First-principles data

NbTi2C3 (space group P-3m1), neutral Ti vacancy, 24-atom cell; PBEsol; density of states within about 0.4 eV of the Fermi level: 0.317 states/eV per atom
BiGaPt₂Zr₂ (space group I4̄2d), Tl incorporated on the Ga sublattice (TlGa), 1 of 4 replaced; HSE06; calculated widest gap near the Fermi level: 1.229 eV; calculated gap between filled and empty levels: 1.229 eV
stannite Cu2CdSnS4 (space group I-42m); PBEsol; calculated widest gap near the Fermi level: 0.389 eV; calculated gap between filled and empty levels: 0.023 eV; vs experiment: band gap 1.39 eV (tetragonal)
Zn2SeTe (space group P3m1), neutral Te vacancy (site 3 of 4), 48-atom cell; HSE06; calculated widest gap near the Fermi level: 1.323 eV; calculated gap between filled and empty levels: 1.323 eV; vs experiment: undoped ZnSe0.5Te0.5 (alloy, F-43m): band gap 2.12 eV
Nb2V2CN3 (space group P3m1), (11-20) surface, 7.2 Å film; r²SCAN (remark: doubtful); magnetic moment: 0.28 μB per atom
Al₉NbTi₂ (space group Immm); r²SCAN; lattice constant a: 3.821 Å; lattice constant b: 8.587 Å; lattice constant c: 11.47 Å; density: 3.805 g/cm³; mean distance to the nearest neighbour: 2.700 Å; shortest distance between two atoms: 2.692 Å
Al₂ZnLaSi (space group I4mm), Sr incorporated on the La sublattice (SrLa), 1 of 9 replaced; PBEsol; substitution energy: 0.75 eV
ZrFe4Si2 (space group P42/mnm); PBEsol; transverse speed of sound in a polycrystal: 3.806 km/s; elastic Debye temperature: 548.8 K
Pd₂Te, slab cut parallel to the (001) plane, ≈12-Å-thick layer; r²SCAN; calculated band gap: 0.00 eV
GaAg₂BO₄ (space group I4̄), (100) facet, d_slab = 7.3 Å; HSE06; calculated smallest direct gap: 2.579 eV
Ag₃CaSrBaO₆ (space group Cm); LDA; density of states within about 0.4 eV of the Fermi level: 0.185 states/eV per atom
Pt₇ZrGe₂ (space group I4/mmm), (100) facet, d_slab = 8.0 Å; MACE-MPA-0 (machine-learned potential); surface energy: 1.68 J/m²
HfNb4C3 (space group P63/mmc), Zr substituting for Hf, 16.7% Zr; r²SCAN; lattice constant a: 3.152 Å; lattice constant c: 25.57 Å; mean distance from the doped site to its 12 nearest neighbours: 3.157 Å; change in volume per atom: 0.125 %
AlRuO₄ (space group P2₁/c), S incorporated on the O sublattice (SO) (next to 2 Al and 1 Ru), 1 of 24 replaced; PBEsol (remark: doubtful); substitution energy: 3.62 eV
PdMnTe (space group R3m), Mg incorporated on the Mn sublattice (MgMn), 1 of 8 replaced; PBEsol+DMFT; largest lasting moment of a d shell in the paramagnet: 4.208 μB; largest instantaneous moment of a d shell: 4.263 μB
IrZrP (space group P6̄2m); PET-MAD-S 1.6 (machine-learned potential); elastic constant C44: 78.62 GPa; Poisson's ratio (Hill average): 0.311; longitudinal speed of sound in a polycrystal: 5.229 km/s; transverse speed of sound in a polycrystal: 2.738 km/s; elastic Debye temperature: 365.8 K
zinc-blende gallium nitride (space group F4̄3m), Se incorporated on the Ga sublattice (SeGa), 1 of 16 replaced; PBEsol (remark: doubtful); calculated widest gap near the Fermi level: 0.292 eV; vs experiment: undoped GaN (zincblende, F-43m): band gap 3.28 eV (0 K)
InAg₂Au (space group P3̄m1), neutral In antisite on the Au site (InAu), relative to the pure elements, supercell of 36 atoms; HSE06 (remark: doubtful: it includes the strain energy of another functional's geometry); formation energy: -0.23 eV
Ba4ScNb3O12 (space group Im-3m), neutral Ba vacancy, 40-atom cell, from the pure elements; PBEsol; formation energy: 3.33 eV
Ba₂TeH₂ (space group I4/mmm), (101) facet, d_slab = 12.4 Å; HISS+SOC; electron affinity: 0.69 eV
TaFe (space group Pm-3m), (110) surface, 4.3 Å film; EAM (force field); surface energy: 2.27 J/m²
CoIrMo₂ (space group P4/mmm), (110) facet, d_slab = 5.7 Å; HSE06; density of states within about 0.2 eV of the Fermi level: 0.831 states/eV per atom
NiHfMg (space group P6̄2m); PBEsol+DMFT; largest lasting moment of a d shell in the paramagnet: 0.041 μB; largest instantaneous moment of a d shell: 1.031 μB; mass enhancement of the quasiparticles: 1.060
InPdMg₃ (space group C2/m), (100) facet, d_slab = 10.2 Å; PBEsol; work function: 3.53 eV
TaHf₂Se₄Te₂ (space group P3m1), neutral Ta vacancy (VTa), 36 atoms/cell; rVV10; density of states within about 0.4 eV of the Fermi level: 0.293 states/eV per atom
PbSn₃Pt₁₂ (space group Im3̄m); PET-OMAD-S (machine-learned potential); formation energy: -0.32 eV per atom
V₃NbTa₄C₄ (space group P3m1), neutral C self-interstitial (Cᵢ), relative to the pure elements, supercell of 48 atoms; r2SCAN+SOC; formation energy: -0.62 eV
Rh₂MgSi (space group Fm3̄m), (110) facet, d_slab = 4.2 Å; PBEsol; calculated band gap: 0.00 eV
ScSCl (space group Pmmn), nanosheet, 3 monolayers; rev-vdW-DF2 (remark: doubtful); electron effective mass: 0.81 electron masses
In₂GeGa₂Te₅ (space group Cm), Al incorporated on the Ga sublattice (AlGa) (site 2 of 2), 1 of 6 replaced; PBEsol; substitution energy: -0.21 eV
Sc₅Ge₃ (space group P6₃/mcm), W incorporated on the Sc sublattice (WSc) (8-fold site), 1 of 20 replaced; r²SCAN; substitution energy: 2.03 eV
Ti2W (space group I4/mmm), (110) surface, 9.0 Å film; r²SCAN; surface energy: 2.23 J/m²